Simulation summary

Q: What does HSE06 on r2SCAN geometries give for an O atom (bonded to 1 In and 2 Ga at 1.87 to 2.20 Å) in amorphous InGaZnO4 (cooled at 270 K/ps) (defect-free, quenched sample 2) (remark: such values missed their lab check; a learned potential made the glass)?
A: The ¹⁷O quadrupolar coupling constant C_Q is 5.73 MHz.